Computed values

When GeSi3C3Sn in Pm is calculated with MS2, the N(E) within ~0.4 eV of EF is 0.066 states/eV per atom.

We ran optB88-vdW on intermetallic HfIrRhSn in I-4m2 (remark: doubtful: the average over energy may be far from the value at the Fermi level itself, and can even change the other way) and found that its N(E) within ~0.4 eV of EF is 0.508 states/eV per atom.

We ran r2SCAN meta-GGA on a Fe dopant on a Mn site in intermetallic V2MoMn in P4/mmm (1 out of 8) and found that its N(E) within ~0.4 eV of EF is 0.573 states/eV per atom.

We ran optB88-vdW on platinum telluride (PtTe) in R-3m and found that its N(E) within ~0.4 eV of EF is 0.468 states/eV per atom.